Calculated properties

rhombohedral Sc2InSe (space group R-3m), Ge_{In}, 1 in 7 by PET-OMat-S (machine-learned potential) → substitution energy -0.67 eV
MgZn2-type ScTc2, Zr_{Sc}, 1 in 12 by PBEsol → substitution energy -0.12 eV